Task: estimate the HSE06 result for InPSZn in Pca2₁.
Answer: formation energy -0.61 eV per atom

Q: What does r²SCAN give for lithium perrhenate (LiReO₄) in I4₁/a?
A: The volumetric mass density is 5.64 g/cm³, the E_compound − E_competing phases is 69 meV/atom and the cohesive energy of the solid is 5.34 eV per atom.
In experiments on LiReO4 (phase not stated), the density is 4.61 g/cm³.

Q: What does HSE06 give for strontium hydride fluoride (SrHF) in P6̄2m?
A: The calculated VBM–CBM gap is 5.81 eV.

Q: What does HSE06 give for Na4Hf3Se14 in C2/c?
A: The calculated direct band gap is 2.17 eV.